ordered SnS$_{1.2}$Se$_{0.8}$, nitrogen dopant on a sulfur site (site 2 of 3) in a sheet, 1/12 substitution by DFT-PBEsol (remark: doubtful: the cell isn't fully relaxed) -> net spin moment of the cell 0.783 μB, largest spin moment on one atom 0.360 μB
TaAs [P63/mmc], (10-10) surface, 8.7 Å film by DFT-HSE06 -> theoretical band gap 0.00 eV
ordered Li$_2$S$_{0.5}$Se$_{0.5}$ [P4/mmm], (101)-oriented surface, film thickness 6.7 Å by DFT-r2SCAN -> ionization potential 4.80 eV
Sr3AlGaAs4 [C2] by DFT-r2SCAN -> formation energy -1.12 eV per atom
Ga$_5$NAs$_4$ [Imm2] by r²SCAN+SOC -> theoretical band gap 0.00 eV
Al$_2$CaTe$_4$ [Cccm] by DFT-PBEsol -> theoretical widest gap near the Fermi level 1.283 eV, theoretical gap between filled and empty levels 1.283 eV
SnPb$_4$S$_2$Se$_3$ [Cm], (010)-oriented surface, film thickness 4.2 Å by DFT-r2SCAN -> ionization potential 4.78 eV
Zr$_6$CN$_2$ [P-31m], (10-10)-oriented surface, film thickness 9.8 Å by MACE-MPA-0 (machine-learned potential) -> surface energy 1.86 J/m²